Simulation summary

amorphous Ge40Ga11Se49 by r²SCAN with HSE06's shift (remark: a learned potential made the glass) → n(1550 nm) 3.482
glassy Se0.71Si0.29 by r²SCAN with HSE06's shift (remark: a learned potential made the glass) → n(1550 nm) 2.145
amorphous Ge47Ag17Te31Se5 by r²SCAN with HSE06's shift (remark: a learned potential made the glass) → n(1550 nm) 5.039
glassy Sb0.5S0.28Te0.22 by r²SCAN with HSE06's shift (remark: a learned potential made the glass) → n(1550 nm) 4.291
glassy Ge0.45Se0.37Si0.18 by r²SCAN with HSE06's shift (remark: a learned potential made the glass) → n(1550 nm) 3.543
amorphous Si22As8Te70 by r²SCAN with HSE06's shift (remark: a learned potential made the glass) → n(1550 nm) 3.727
glassy Ge0.38Se0.34S0.28 by r²SCAN with HSE06's shift (remark: a learned potential made the glass) → n(1550 nm) 2.497
amorphous Ge16Te84 by r²SCAN with HSE06's shift (remark: a learned potential made the glass) → n(1550 nm) 4.451